First-principles data

orthorhombic GeS (space group Pnma), Sb-for-Ge substitution, substitution level 1/16
functional: LDA
remark: doubtful: it includes the strain energy of another functional's geometry
substitutional energy: 0.61 eV

PtSSe, I-for-Se substitution in a sheet, substitution level 1/12
functional: mBEEF
remark: doubtful: it includes the strain energy of another functional's geometry
substitutional energy: 1.56 eV

Hf3Ge2 (space group P4/mbm), In-for-Hf substitution (4-fold site), substitution level 1/18
functional: r2SCAN
substitutional energy: 1.55 eV

A15 Mo3Ge (space group Pm-3n), Au substituting for Mo, 1 in 24
functional: r²SCAN+SOC
remark: doubtful: it includes the strain energy of another functional's geometry
substitutional energy: 2.63 eV

ordered Sn1.5Si1.5N4 (space group C2), Ga-for-Si substitution (site 2 of 2), substitution level 1/6
functional: PBEsol
substitutional energy: 2.22 eV

SnS2 (space group I41/amd), C substituting for S, 1 in 16
functional: vdW-DF-cx
remark: doubtful: it includes the strain energy of another functional's geometry
substitutional energy: 5.52 eV

ordered Hg0.8Zn0.2Se0.2Te0.8 (space group I-4), Ga-for-Hg substitution, substitution level 1/12
functional: r2SCAN
substitutional energy: 0.12 eV

GaNiPd (space group P4/nmm), Zn-for-Ga substitution, substitution level 1/8
functional: r²SCAN+SOC
remark: doubtful: it includes the strain energy of another functional's geometry
substitutional energy: 0.82 eV

Hf4Ti2Al3C3 (space group C2/c), N substituting for C (site 2 of 2), 1 in 6
functional: HSE06
remark: doubtful
substitutional energy: -1.63 eV

AgAuMgSr (space group R3m), La-for-Sr substitution, substitution level 1/13
functional: PET-MAD-S 1.6 (machine-learned potential)
substitutional energy: -0.12 eV

ZnLaSi (space group P63/mmc), Ge-for-Si substitution, substitution level 1/12
functional: r²SCAN+rVV10
substitutional energy: -0.24 eV

C54 TiSi2 (space group Fddd), Sn substituting for Ti, 1 in 12
functional: HSE06
remark: doubtful: it includes the strain energy of another functional's geometry
substitutional energy: 5.25 eV